First-principles data

Calculations on ordered Zn0.5Hg0.5S (Cm) with PET-OMat-S (machine-learned potential) yield a shear modulus (Hill average) of 22.35 GPa, a Young's modulus (Hill average) of 59.42 GPa, a Poisson's ratio (Hill average) of 0.329, a longitudinal speed of sound in a polycrystal of 3.864 km/s, a transverse speed of sound in a polycrystal of 1.950 km/s and an elastic Debye temperature of 227.9 K. With MACE-MPA-0 (machine-learned potential), we obtain for PtBi2 (I4/mmm) a shear modulus (Hill average) of 8.64 GPa, a Young's modulus (Hill average) of 24.26 GPa, an elastic constant C11 of 79.57 GPa, an elastic constant C12 of 56.34 GPa, an elastic constant C13 of 26.22 GPa and an elastic constant C33 of 42.96 GPa. Calculations on GaAl7As4Sb4 (Cm) with PET-MAD-S 1.6 (machine-learned potential) yield a shear modulus (Hill average) of 33.33 GPa, a Young's modulus (Hill average) of 84.14 GPa, a Poisson's ratio (Hill average) of 0.262 and a Vickers hardness (empirical estimate) of 5.033 GPa. In the lab, LiCl (Fm-3m) shows a shear modulus of 19.23 GPa (rock salt, 295 K, Hill average of single-crystal constants, ultrasonic pulse), a Young's modulus of 47.97 GPa (NaCl structure, polycrystal, 298 K, Voigt-Reuss-Hill average of single-crystal constants, from single-crystal elastic constants), a C11 of 49.27 GPa (single crystal, 295 K), a C12 of 22.8 GPa (rock-salt, single crystal, 298 K), a C44 of 24.6 GPa (single crystal, 300 K) and a Poisson's ratio of 0.217 (rock salt, 300 K, Hill average of measured single-crystal constants, ultrasonic pulse). With PET-MAD-S 1.6 (machine-learned potential), we obtain for rock-salt LiCl a shear modulus (Hill average) of 22.96 GPa, a Young's modulus (Hill average) of 56.57 GPa, an elastic constant C11 of 61.71 GPa, an elastic constant C12 of 21.91 GPa, an elastic constant C44 of 25.26 GPa and a Poisson's ratio (Hill average) of 0.232. With PBE, we obtain for KLuF4 (R-3m) a shear modulus (Hill average) of 27.28 GPa, a Young's modulus (Hill average) of 69.76 GPa, an elastic constant C11 of 100.8 GPa, an elastic constant C12 of 50.41 GPa and an elastic constant C13 of 26.82 GPa. When Ag (Fm-3m) is measured, the shear modulus is 30 GPa (polycrystal, annealed, commercial purity), the Young's modulus is 82.7 GPa (293 K, isotropic aggregate), the C11 is 124 GPa (A1, single crystal, 298 K, adiabatic), the C12 is 93.4 GPa (A1, single crystal, 298 K, adiabatic), the C44 is 46 GPa (fcc, single crystal) and the Poisson's ratio is 0.38 (bulk). With MACE-MPA-0 (machine-learned potential), we obtain for Ag (Fm-3m) a shear modulus (Hill average) of 26.23 GPa, a Young's modulus (Hill average) of 71.14 GPa, an elastic constant C11 of 100.3 GPa, an elastic constant C12 of 73.50 GPa, an elastic constant C44 of 40.98 GPa and a Poisson's ratio (Hill average) of 0.356. Calculations on RbTiPBr2 (P-6m2) with PET-OMat-S (machine-learned potential) yield a shear modulus (Hill average) of 9.92 GPa, a Young's modulus (Hill average) of 27.19 GPa, an elastic constant C11 of 46.66 GPa, an elastic constant C12 of 41.07 GPa, an elastic constant C13 of 16.15 GPa and an elastic constant C33 of 75.10 GPa. With PET-OMat-S (machine-learned potential), we obtain for Sn2GeSi (P3m1) a shear modulus (Hill average) of 20.43 GPa, a Young's modulus (Hill average) of 53.08 GPa, an elastic constant C11 of 66.56 GPa, an elastic constant C12 of 27.76 GPa, an elastic constant C13 of 31.15 GPa and an elastic constant C33 of 87.21 GPa. Calculations on YGaIn4N6 (P-3m1) with PET-OMAD-S+D3(BJ) (machine-learned potential) yield a shear modulus (Hill average) of 87.20 GPa, a Young's modulus (Hill average) of 225.6 GPa, an elastic constant C11 of 299.1 GPa, an elastic constant C12 of 144.4 GPa, an elastic constant C13 of 103.7 GPa and an elastic constant C33 of 335.2 GPa. With PET-OMAD-S (machine-learned potential), we obtain for PbSnSSe (R3m) a shear modulus (Hill average) of 24.59 GPa, a Young's modulus (Hill average) of 63.82 GPa, an elastic constant C11 of 85.29 GPa, an elastic constant C12 of 29.89 GPa, an elastic constant C13 of 43.98 GPa and an elastic constant C33 of 67.27 GPa. Calculations on Mg2PbO4 (Fd-3m) with SevenNet-l3i5 (machine-learned potential) yield a shear modulus (Hill average) of 45.21 GPa, a Young's modulus (Hill average) of 119.0 GPa, an elastic constant C11 of 139.0 GPa, an elastic constant C12 of 92.25 GPa, an elastic constant C44 of 70.16 GPa and a Poisson's ratio (Hill average) of 0.316. With PET-MAD-S 1.6 (machine-learned potential), we obtain for Al3InP2Sb2 (Fmm2) a shear modulus (Hill average) of 31.44 GPa, a Young's modulus (Hill average) of 80.43 GPa, a highest zone-centre vibration of the computed cell of 382.9 cm⁻¹, an energy of mixing from In2PSb and Al2PSb in the P-4m2 structure of 4.272 meV/atom, a Poisson's ratio (Hill average) of 0.279 and a Vickers hardness (empirical estimate) of 4.748 GPa. With PET-OMAD-S+D3(BJ) (machine-learned potential), we obtain for ordered Hf0.5Zr0.5Br4 (P2) a shear modulus (Hill average) of 8.80 GPa, a Young's modulus (Hill average) of 22.10 GPa and a highest zone-centre vibration of the computed cell of 282.7 cm⁻¹. Calculations on CsZnBAs2O8 (P-1) with MACE-MPA-0 (machine-learned potential) yield a shear modulus (Hill average) of 13.99 GPa, a Young's modulus (Hill average) of 35.16 GPa, a highest zone-centre vibration of the computed cell of 996.6 cm⁻¹, a Poisson's ratio (Hill average) of 0.257, a longitudinal speed of sound in a polycrystal of 3.369 km/s and a transverse speed of sound in a polycrystal of 1.928 km/s. With PBE, we obtain for ordered PbTe0.5S0.5 (P4/mmm) a shear modulus (Hill average) of 25.84 GPa, a Young's modulus (Hill average) of 64.77 GPa, an energy of mixing from PbS and PbTe in the Fm-3m structure of 85.14 meV/atom, a Poisson's ratio (Hill average) of 0.253, a longitudinal speed of sound in a polycrystal of 3.222 km/s and a transverse speed of sound in a polycrystal of 1.853 km/s. With SevenNet-l3i5 (machine-learned potential), we obtain for ThMn2Ge2 (I4/mmm) a shear modulus (Hill average) of 41.52 GPa, a Young's modulus (Hill average) of 109.5 GPa, an elastic constant C11 of 170.3 GPa, an elastic constant C12 of 96.18 GPa, an elastic constant C13 of 74.85 GPa and an elastic constant C33 of 109.6 GPa. Calculations on Cu2CdSnTe2S2 (Fmm2) with PBEsol yield a shear modulus (Hill average) of 20.68 GPa, a Young's modulus (Hill average) of 55.66 GPa and a Poisson's ratio (Hill average) of 0.346. Calculations on ordered In0.8Ga0.2As (Imm2) with PBE (remark: doubtful) yield a shear modulus (Hill average) of 26.99 GPa, a Young's modulus (Hill average) of 68.68 GPa, a Poisson's ratio (Hill average) of 0.272, a Vickers hardness (empirical estimate) of 4.075 GPa, a longitudinal speed of sound in a polycrystal of 4.037 km/s and a transverse speed of sound in a polycrystal of 2.258 km/s. Calculations on Hf5Zr2N7 (C2/m) with MACE-MPA-0 (machine-learned potential) yield a shear modulus (Hill average) of 128.8 GPa, a Young's modulus (Hill average) of 332.9 GPa and a Poisson's ratio (Hill average) of 0.293. With MACE-MPA-0 (machine-learned potential), we obtain for CoMgZn3O5 (Imm2) a shear modulus (Hill average) of 62.62 GPa, a Young's modulus (Hill average) of 166.3 GPa, a highest zone-centre vibration of the computed cell of 473.3 cm⁻¹ and an energy of mixing from CoZn4O5 and CoMg4O5 in the Immm structure of -1.935 meV/atom. Calculations on SnGe2SiO8 (Pmmm) with MACE-MPA-0+D3(BJ) (machine-learned potential) yield a shear modulus (Hill average) of 122.5 GPa, a Young's modulus (Hill average) of 309.8 GPa, a highest zone-centre vibration of the computed cell of 875.2 cm⁻¹, a Poisson's ratio (Hill average) of 0.265, a longitudinal speed of sound in a polycrystal of 8.062 km/s and a transverse speed of sound in a polycrystal of 4.561 km/s. Calculations on W2S3Te (Pmn21) with r²SCAN+D3(BJ) yield a shear modulus (Hill average) of 39.84 GPa, a Young's modulus (Hill average) of 96.11 GPa and a Poisson's ratio (Hill average) of 0.206. Calculations on Hf2ZnHgO6 (R3) with MACE-MPA-0 (machine-learned potential) yield a shear modulus (Hill average) of 29.11 GPa, a Young's modulus (Hill average) of 78.75 GPa, a highest zone-centre vibration of the computed cell of 673.2 cm⁻¹, a Poisson's ratio (Hill average) of 0.353, a longitudinal speed of sound in a polycrystal of 3.732 km/s and a transverse speed of sound in a polycrystal of 1.780 km/s. With PET-OMat-S (machine-learned potential), we obtain for Ti5NbN6 (P-3m1) a shear modulus (Hill average) of 144.6 GPa, a Young's modulus (Hill average) of 369.2 GPa, an elastic constant C11 of 458.0 GPa, an elastic constant C12 of 169.7 GPa, an elastic constant C13 of 198.5 GPa and an elastic constant C33 of 432.4 GPa.